* LuBiSi2O7 (C2): B3PW91 strong-absorption onset (α = 10 μm⁻¹) 6.123 eV, R(589 nm) 8.895 %, refractive index n (λ = 589 nm) 1.850, optical extinction coefficient at a wavelength of 589 nm 0.000, refractive index n (λ = 193 nm) 2.393, optical extinction coefficient at a wavelength of 193 nm 0.394